First-principles data

Crystal; Space group; Theory; Remark; Enthalpy of mixing ΔH_mix from the P4/mmm end members NaLaTi2O6 and LiLaTi2O6 [meV per atom]
NaLiLa2Ti4O12; I4/mmm; GGA-PBEsol; doubtful: the cell and its end members may not have kept one structure; 0.048